crystal	space group	system	method	calculated band gap [eV]	measured
Ba2Y2Te3SeH2	Fmmm	-	DFT-HSE06	1.69	-
(100)-oriented Mo6Ag surface	Fmmm	d_slab = 7.8 Å	HSE12s	0.00	-
VNi3	-	(10-10) film, approximately 8 Å thick, with Pd on the outermost Ni sites	DFT-r2SCAN	0.00	-
(110)-oriented Ta4Rh surface	I4/m	d_slab = 10.1 Å	HSE12+SOC	0.00	-
Ir4Zn5	-	(110) film, slab thickness ca. 11 Å, Miller indices {100} in the underlying cubic lattice, Cd substitution at the outermost Zn positions	DFT-HSE06	0.00	-
MgHfN2	Fdd2	-	r2SCANh	3.61	-
Ti2Pt3	Cmcm	-	DFT-r2SCAN	0.00	-
Cd3Hg2S4Se	I-4m2	-	HISS	1.38	-
(100)-oriented Zn6S5Te surface	C2	d_slab = 17.4 Å	DFT-HSE06	2.85	-
(010)-oriented Ca2MgS3 surface	Immm	d_slab = 13.8 Å	HISS	4.33	-
(100)-oriented BaAg3In surface	I4mm	d_slab = 5.0 Å	r2SCAN+SOC	0.00	-
Mn3Ge	Pm-3m	(311) surface, 6.5 Å film	DFT-HSE06	0.00	bulk Mn3Ge (phase not stated): band gap 0 eV (a metal, no gap)
ZrPt4Au4	I4/mmm	-	r2SCAN-L	0.00	-
(010)-oriented Mg2La3Pt2AuIn surface	Amm2	d_slab = 6.6 Å	r2SCAN+SOC	0.00	-
ZnAs2	P43212	-	r2SCAN+D3(BJ)-ATM	1.33	ZnAs2 (P21/c): band gap 0.92 eV
Mg3ZnIn	C2/m	(110) surface, 8.1 Å film	DFT (LDA)	0.00	-
IrRhCo2	I-4m2	(100) surface, 3.6 Å film	PBEsol+DMFT	0.00	-
(110)-oriented Zn3S2Se surface	Cmc21	d_slab = 11.3 Å	DFT-HSE06	3.37	-
Au2Rh2Ge2Se5S3	Cm	-	GW (G0W0 from r2SCAN)	0.84	-
(010)-oriented TeSe surface	P212121	d_slab = 13.1 Å	DFT-HSE06	0.00	bulk Se0.5Te0.5 (alloy, P3121): optical gap 0.75 eV (approximate, nominal composition, optical absorption)
BeHgZnTe3	Imm2	(010) surface, 8.5 Å film	DFT-r2SCAN	1.54	-
TaWSe4	Pmma	sheet, N = 2 layers	rVV10	0.00	-
Rb2InBiBr4Cl2	P1	-	SOGGA11-X	3.85	-
YAgS2	C2	(100) surface, 6.6 Å film	DFT-PBEsol	2.15	-
(100)-oriented Li5CuO4 surface	P-1	d_slab = 13.2 Å	DFT-HSE06	2.78	-
Mg2InN	R-3m	(11-20) surface, 6.4 Å film	optB88-vdW	0.00	-
BaSn2Ge2	I4/mmm	-	DFT-HSE06	0.00	-
W3Te4	-	(10-11) film, about 14 Å thick, with Se for the outermost Te	DFT-HSE06	0.00	-
HfPd2Cu	-	(100) film, about 8 Å thick ({110} on the underlying tetragonal axes), with Ni for the outermost Cu	DFT-PBEsol	0.00	-
SiS	Cmc21	-	HSE06+D3	0.86	-
Sc5AgSeS7	R3m	-	SCAN0	3.41	-
(11-20)-oriented Al4P3As surface	P3m1	d_slab = 3.9 Å	DFT-HSE06	2.94	-